crystal; symmetry; system; theory; remark; result
Ga2O3 with an amorphous structure; -; "O atom (bonded to 3 Ga; 3.85 Å from the defect) (the lower in shift of 2 such) at an O vacancy (charge +2; the missing O was bonded to 3 Ga; nearest metals Ga at 1.7 Å, Ga at 2.1 Å, Ga at 2.8 Å, Ga at 3.1 Å and Ga at 3.6 Å)"; DFT-r2SCAN; "not checked against measurements; a learned potential made the glass; includes a lasting rearrangement of the glass; without the cell's charged background, about 0.2 eV higher per unit of positive charge; with the core hole its sign may differ"; "O 1s binding energy shift in the initial-state approximation, relative to the O mean in the pristine film -0.29 eV; initial-state O 1s core-level shift (CLS) from the same atom's binding energy in the pristine structure 0.28 eV"
gallium nitride; -; Ca-P pair (Ca_Ga–P_N), net spin 1 μB at charge 0 and 0 μB at charge -1; DD-r2SCAN; "the pair isn't bound at some charges; from an extrapolated curve; such barriers missed their lab check, and real ones can be far lower"; hole capture barrier Eb (classical, CCD, initial charge state q = -1) 0.35 eV
rutile MgF2; P42/mnm; C on Mg's site, in the growth that favours it most, with chemical potentials relative to the elements of 0 eV for C and -6.51 eV for Mg; r2SCAN with HSE06 band edges; not checked against measurements; "ΔEf(q = +2) with the Fermi energy at the VBM -1.77 eV; ΔEf(q = +1) with the Fermi energy at the VBM 2.09 eV; ΔEf(q = 0) with the Fermi energy at the VBM 6.59 eV; ΔEf(q = -1) with the Fermi energy at the VBM 12.43 eV; defect formation energy at mid-gap 6.59 eV"
gallium arsenide; -; B-H pair (B_Ga–H_i), charge +1, Cs symmetry, local vibrational mode: the 6th highest of 6, a bend or wag of H across its bonds to As and Ga; DFT-r2SCAN; the structure may be metastable in r2SCAN; "harm. freq. 414 cm⁻¹; harmonic frequency with the defect's H replaced by D 313 cm⁻¹"
BN; F-43m; C on B's site next to a vacancy of N, charge +1, spin 1/2, about C3v symmetry, nucleus: N with 1 C at 1.47 Å and 3 B at 1.58 to 1.59 Å, 1.47 Å from the atom with the most spin, mean of 3 alike; PBEsol on HSE06 geometries; -; "a_iso(¹⁴N) 1.34 MHz; nitrogen-14 anisotropic hyperfine parameter (A∥ − a)/2 1.92 MHz; CQ(¹⁴N) 2.19 MHz; net unpaired spin inside the atomic Voronoi polyhedron 0.025 electrons"
amorphous InZnO_x (In/Zn = 1/1); -; "O atom (bonded to 2 In and 2 Zn; 3.74 Å from the defect) at interstitial H (charge +1; as a hydroxyl; nearest metals Zn at 2.5 Å, Zn at 2.5 Å, Zn at 2.5 Å, In at 2.7 Å and In at 2.8 Å)"; DFT-r2SCAN; "such values missed their lab check; a learned potential made the glass; includes a lasting rearrangement of the glass; the sign means little, as η is near 1"; "NQCC C_Q for ¹⁷O 2.99 MHz; quadrupolar asymmetry 0.96"
baddeleyite-type hafnium oxide; -; C-Y pair (C_O–Y_Hf), charge +2, spin 1/2, on the O site with 3 Hf at a mean 2.08 Å, about C1 symmetry, nucleus: Hf with 7 O at 2.09 to 2.20 Å, 2.92 Å from the atom with the most spin; DD-PBE0 on HSE06 geometries; the isotropic part lacks core polarization; "¹⁷⁷Hf Fermi contact hyperfine interaction 20.4 MHz; ¹⁷⁷Hf dipolar HFC A_dip (A∥ = A_iso + 2A_dip) 2.17 MHz"
perovskite SrZrO3 with 1 Ga for Zr and 1 Ta for Zr in 8 formula units; -; lowest arrangement found, stress-free, space group P-1, pseudocubic axes a ≤ b ≤ c; DFT (LDA); the same calculation in r2SCAN+rVV10 missed its lab check; "a-axis soft-mode frequency 89 cm⁻¹; soft-mode wavenumber along b 163 cm⁻¹; soft-mode wavenumber along c 80 cm⁻¹; fraction of the a-axis ionic permittivity due to the soft mode 0.12; ratio of the soft-mode dielectric strength to the ionic permittivity along b 0.10; fraction of the c-axis ionic permittivity due to the soft mode 0.19"
(In, Y)-codoped w-AlN with In on 16.7% and Y on 16.7% of cation sites; -; stress-free, one quasi-random Al32In8Y8N48 cell, uniform polarization reversal through the layered hexagonal structure; r2SCAN+rVV10; "this method missed its lab check; real films switch at far lower fields"; "ideal coercive field from the steepest point of the switching energy profile, forward 27.9 MV/cm; backward-switching intrinsic Ec, from the steepest gradient of the energy–polarization path 28.5 MV/cm"
hydroxylated α-Al2O3(0001), with 15.3 bridging OH per nm²; -; "C atom (bonded to 3 H and N; one of 6 alike) of intact adsorbed Al(NMe2)3, coverage 0.73 per nm²"; PBEsol ΔSCF on r2SCAN+rVV10 geometries; its lab check passed, but had no case like this; C 1s BE (vs. E_vac of the adsorbate-free surface, one-point calibration to experiment) 289.24 eV
surface reaction CH3CH2I* → CH2CH2I* + H* over Mo(110) in the presence of 2.3 adsorbed acac groups per nm²; -; 1.75 nm² cell, acac: acetylacetonate; harmonic transition-state theory on r2SCAN+rVV10//rev-vdW-DF2; "the same calculation in rev-vdW-DF2 missed its lab check on clean surfaces' barriers; the layer has a lower arrangement that the search missed; the path may rise further; only an estimate, as no saddle converged; may be too fast, as any rise to the separated fragments isn't counted; a reactant or product has no intact minimum; further bonds break past the saddle"; "log10 kf(200 °C) in s⁻¹ 10.4; log10 kf(300 °C) in s⁻¹ 10.6; log10 kf(400 °C) in s⁻¹ 10.7"
amorphous In-Ga oxide (In:Ga = 2:1); -; "Ga atom (with a share of the trapped electrons; neighbours O at 1.88, 1.92 and 1.96 Å; nearest metal In at 2.77 Å; 1.6 Å from the defect) at an O vacancy (charge 0; the missing O was bonded to 2 In and 1 Ga; nearest metals Ga at 1.6 Å, In at 2.0 Å, In at 2.6 Å, In at 3.1 Å and In at 3.4 Å)"; LAK ΔSCF on r2SCAN geometries; "not checked against measurements; a learned potential made the glass"; Ga 2p BE shift vs. mean Ga BE of the defect-free film -0.56 eV
S out-diffusion at the Ru(0001) surface; -; 1.7 S atoms/nm², from its most stable site 2.15 to 4.3 Å deep to that on the surface; rev-vdW-DF2; "not checked against measurements; metastable, as a structure with a displaced host atom lies lower; the saddle leads to a state with a displaced host atom; not the effective barrier, as the route passes a lower minimum that would trap the atom"; energy of the saddle point relative to the starting site, without zero-point energy 0.09 eV
a shorted capacitor of wurtzite Al0.86B0.14N (0001) between N-ended TaN(111) electrodes; -; 8 cation planes thick, ordered alloy with zigzag chains of the rarer cation, rock-salt TaN strained to fit the film, single domain; TASK on r2SCAN+rVV10 geometries; "the same calculation in r2SCAN+rVV10 missed its lab check; an electrode reconstructed; an interface reacted; includes any change in the interface's bonding"; switching-induced shift of the electron injection barrier (P away from minus toward the electrode) -0.91 eV
bilayer of α-In2Se3-type In2S3 (fourfold side up) on α-In2Se3-type In2S3 (fourfold side down) midway between AbBcA BaCcB and AbBcA CbAaC stacking; -; at +4% biaxial strain, sites lettered from the bottom, anions in capitals; optB86b-vdW; not checked against measurements; "E_tot − E_tot(AbBcA BaCcB stacking) 31.14 meV per unit cell; interlayer gap Δz between the interfacial atomic planes 2.951 Å"
HfF4(-111); -; reaction Hf* + F* + Ga(NMe2)3(g) → Hf(NMe2)* + GaF(NMe2)2(g) at a top Hf atom (originally bonded to 6 F), 1.78 nm² cell; HSE06-D3(BJ)//r2SCAN+rVV10; not checked against measurements; reaction energy of ligand uptake -0.01 eV
α-quartz SiO2(10-10) with 7.6 vicinal silanols per nm²; -; etch step (*O)3SiF + H2O(g) → (*O)2SiF(OH) + *OH (H2O breaking the Si-O back bond), 1.31 nm² cell; r2SCAN+rVV10; -; "calculated HOMO–LUMO gap of the thin slab before the step, including surface states 6.30 eV; calculated Eg of the thin slab at the TS, surface states included 6.43 eV; calculated electronic band gap of the product-adsorbed thin slab, with surface states included 6.33 eV"
the aqueous cleavage of the Ge-O bond of Ge(OH)2F-OSiH3 (a cluster model of SiGe's oxide) by OH⁻; -; 3 further explicit waters, etchant at 1 mol/L, associative path; ωB97M-V/C-PCM//B3LYP-D4; "this method missed its lab check; no saddle was found, so a constrained structure stands in for it; in ωB97M-V/SMD it lies below a neighboring minimum, so is no barrier from that side"; first transition-state free energy referenced to the reactants at infinite separation (germanium–oxygen bond formation, 25 °C) -14.5 kJ/mol
gaseous SeMe(tBu); -; name: (tert-butyl)(methyl)selenium; CCSD(T)//ωB97X-D3(BJ); not checked against measurements; adiabatic ionisation potential (AIP) 8.02 eV
cubic titanium nitride; Fm-3m, cubic; cleavage along a (100) plane doped with Cu at Ti sites, 2.79 Cu per nm² or 1 per 4 primitive cells of the plane, neutral cell, cut between atomic planes 2.12 Å apart, with Ti and N outermost on both sides; RPBE on rescaled r2SCAN geometries; not checked against measurements; "change in rigid work of separation per Cu atom relative to the pure crystal -0.53 eV; critical stress σc for rigid cleavage, estimated at the r²SCAN peak-stress opening 24.2 GPa; relative change in cohesive strength vs. the pure crystal (estimated at the r2SCAN peak-stress separation) -10.3 %"
1L MoS2 with a top-layer S vacancy concentration of 1/16; -; etch step SF4(g) → F (on 3 Mo) + SF3 (near the surface, with no covalent bond to it) (SF4 breaking its S-F bond), 1.40 nm² cell; transition-state theory on r2SCAN+rVV10; "not checked against measurements; the path was followed in a higher electronic state"; "log10 of the forward rate per vacant site (s⁻¹) from the gas at a reactant partial pressure of 1 Torr and 25 °C -3.8; log10 of the forward rate per vacant site (s⁻¹) from the gas at a reactant partial pressure of 1 Torr and 250 °C -1.3; log10 of the forward rate per vacant site (s⁻¹) from the gas at a reactant partial pressure of 1 Torr and 600 °C 0.2; base-10 logarithm of the first-order rate constant in s⁻¹ for reaction of the adsorbed reactant at 25 °C 2.3; base-10 logarithm of the first-order rate constant in s⁻¹ for reaction of the adsorbed reactant at 250 °C 6.7; base-10 logarithm of the first-order rate constant in s⁻¹ for reaction of the adsorbed reactant at 600 °C 9.0"
amorphous GaZnO_x (Ga/Zn = 1/2); -; "Ga atom (neighbours O at 1.84, 1.88 and 1.91 Å; H at 1.54 Å; nearest metal Zn at 2.79 Å; 1.54 Å from the defect) at an O vacancy holding one H (charge -1; as H on metal; the missing O was bonded to 3 Ga; nearest metals Ga at 1.5 Å, Ga at 1.9 Å, Ga at 2.0 Å, Zn at 2.5 Å and Zn at 3.4 Å)"; DFT-r2SCAN; "such values missed their lab check; a learned potential made the glass; it may ionize in a larger cell; metals trap two of the electrons, and in HSE06 such forms are almost never as stable as charge +1"; "⁷¹Ga quadrupole coupling constant (C_Q) -28.5 MHz; quadrupolar asymmetry 0.19"
hydroxylated rutile-SnO2(110) carrying 4.7 terminal OH nm⁻² and 4.7 bridging OH nm⁻²; -; reaction O-H* + ZnMe2 → O-ZnMe* + CH4 (first ligand exchange), 1.29 nm² cell; rev-vdW-DF2//r2SCAN+rVV10; "r2SCAN+rVV10 missed its lab check on barriers; sensitive to the slab's thickness"; "activation barrier relative to the adsorbed state 0.44 eV; ΔE‡ measured from the infinitely separated reactants 0.13 eV; reverse barrier height with respect to the products in their adsorbed state 1.64 eV; effective energy barrier including the desorption step (largest climb from any state to any later state) 0.44 eV"
W_Ga-substituted α-Ga2O3 (R-3c) at an W fraction of 1.56% on the Ga site, 6.5×10²⁰ cm⁻³; -; periodic array of neutral dopants, at the undoped r2SCAN lattice, no spin-orbit coupling; LAK on r2SCAN geometries; not checked against measurements; Ω_cell × rms electron–dopant matrix element Mkk′ for k and k′ 0.59 Å⁻¹ apart at 1.04 eV from the band edge 30 eV Å³
zinc-doped Hf0.5Zr0.5O2, monoclinic P21/c polymorph, 3.12% cation-site substitution, 1.56% of O sites vacant as compensation; -; clamped to the polar phase's (111) plane at -2% biaxial strain, in its own lowest orientation, one quasi-random Zr16Hf15ZnO63 cell; HSE06 on r2SCAN+rVV10 geometries; "not checked against measurements; the monoclinic phase is strongly distorted"; relative energy with respect to the ferroelectric Pca2_1 film -18.0 meV per formula unit
cubic platinum; Fm-3m, cubic; freestanding (111) thin film (t = 1.13 nm), 5 atomic layers, with 7.5 N atoms/nm² adsorbed in an ordered layer on the top face, 300 K, current along [10-1]; PBEsol + non-self-consistent spin-orbit coupling; not checked against measurements; "ballistic conductance divided by width (Gb/W) 15.6 G₀/nm; area-normalized ballistic conductance 1.07 ×10¹⁵ S/m²; bulk-normalized ballistic conductance per area 0.608; fraction of bulk conductivity at the same constant scattering time 0.416; ballistic conductance relative to the clean film along the same crystal direction 0.684"
one additional Cl atom incorporated in an amorphous Ti35Si22N43 matrix; -; mean over cells, at the most stable site; DFT-r2SCAN; "a most stable site has a host atom moved to another place, and a lower one may have been missed; a learned potential made the glass"; chlorine coordination number 5.3
polar o-phase (Pca21) Hf0.5Zr0.5O2 (111) film with 10 layers of metal ions and vacuum on both sides; -; polar axis c, Hf and Zr in alternate planes, bare; LDA on r2SCAN+rVV10 geometries; not checked against measurements; "polymorph energy of the bulk from which the slab was cut, measured from the monoclinic (P21/c) bulk 43.3 meV per cation; ΔE_vac (P+ surface minus P− surface) -3.60 eV"
4H-SiC(0001) with one Si–H bond at every outermost Si atom; -; "band of the symmetric Hf-N stretch of N bonded to two C and Hf (mixed with the rock of CH3 bonded to N; symmetric N-C stretch of CH3 bonded to N; one mode per cell) at the reacting site after the step Si-H* + Hf(NMe2)4 → Si-Hf(NMe2)3* + HNMe2, 1.0 nm² cell"; r2SCAN+rVV10; the product may have lower forms; "harm. freq. 552 cm⁻¹; ω_harm (D in place of H) 484 cm⁻¹"
InGaZnO4 with an amorphous structure; -; "O atom (bonded to 2 Ga and 1 Zn; 3.20 Å from the defect) at an O vacancy (charge +2; the missing O was bonded to 1 In and 2 Zn; nearest metals Zn at 2.0 Å, In at 2.2 Å, Zn at 2.4 Å, Ga at 2.7 Å and Ga at 2.7 Å)"; LAK on r2SCAN geometries; "such values missed their lab check; a learned potential made the glass"; NQCC C_Q for ¹⁷O 5.52 MHz
adsorbate-free Cu(111); -; O atom (bonded to H and C, and to Cu of the surface) of intact adsorbed tBuOH, coverage 1.14 per nm²; r2SCAN on r2SCAN+rVV10 geometries; -; "ground-state partial charge on O from Bader analysis -1.19 e; Bader atomic charge q(O) in the core-hole final state, hole charge counted -1.09 e; Bader electrons gained by the adsorbate upon core-hole creation (overestimates the charge transfer) 0.40"
otherwise clean InP(110); -; reaction CH3* + H* → CH4(g) (recombinative desorption) at two top atoms that face each other across a trough (In-CH3 and P-H), 1.47 nm² cell; ωB97M-V//r2SCAN+rVV10; not checked against measurements; "reaction energy to the separated products -0.44 eV; E_rxn, adsorbed final state, no desorption -0.68 eV; energy needed to release the adsorbed product into the gas phase 0.24 eV"